Computed values

| crystal | symmetry | system | theory | heat of solution of arsenic on the germanium sublattice [eV] | solution energy of As on the Ge site at saturation [eV] | volume change per As atom substituting for Ge [Å3] |
|---|---|---|---|---|---|---|
| Ge2Sr | P-3m1, no. 164 | dilute As solute | r2SCAN | -0.04 | 1.19 | 4.2 |